DFT results

Compound & Space group & System & Functional & Remark & Result \\
\hline
IrSi & Pnma & Co on Si's site, rich limits set by the pure elements or spontaneous vacancies, ignoring other compounds & RPBE on r²SCAN geometries & not checked against measurements & solution energy (Ir-rich, Co from bulk Co) 1.46 eV; solution energy (Si-rich, Co from bulk Co) 2.78 eV \\
rutile GeO$_{2}$ & P4$_{2}$/mnm & Al–Si complex (Al$_\text{Ge}$–Si$_\text{Ge}$), defect charge -1, point group C2v & PBEsol at r²SCAN's lattice & - & mean distance from Si to 4 O neighbours (for the defect's Si) 1.789 Å; mean distance from Al to 6 O neighbours (for the defect's Al) 1.897 Å \\